WMoN2(10-10) surface [P-3m1, trigonal], 4.9 Å thick film by r²SCAN+D3(BJ) → surface formation energy 2.31 J/m²
K5AuP2 [P63/mmc, hexagonal] by revPBE → formation energy per atom -0.37 eV atom⁻¹
RuPt2 [Immm, orthorhombic], neutral Pt antisite on the Ru site, Pt-rich limit, 27-atom supercell by PBE → defect formation energy 0.03 eV
WPdGe [P-62m] by LDA → atomic volume 14.6 Å^3/atom
GaSn [I-4m2, tetragonal] by PBE → D(E) averaged from about 0.2 eV below to about 0.2 eV above EF 0.528 states/eV per atom, mean carrier speed at the Fermi energy 11.01 10⁵ m/s
AlB2(11-20) surface [P6/mmm, hexagonal], 4.5 Å thick film by PBEsol → avg. NN distance rNN 1.905 Å, geometric slab thickness excluding atomic radii 3.262 Å, min. internuclear distance 1.652 Å
InAs [Imm2, orthorhombic], neutral As-site vacancy, 32-atom simulation cell, +2.25% equibiaxial strain parallel to (110) by PBE → average nearest-neighbor outward relaxation at the defect site 0.037 Å, maximum atomic displacement in the host lattice 0.547 Å
TiIrSi(010) surface [Pnma, orthorhombic], 5.8 Å thick film by LDA (remark: doubtful: it includes the strain energy of another functional's geometry) → surface formation energy 3.04 J/m²